Calculated properties

1. Zn2TeS (Cm): DFT-r2SCAN hole mass (along b) 0.16 m_e, hole mass (at 22° from the normal to the ab plane) 1.1 m_e, hole mass (at 22° from a) 12 m_e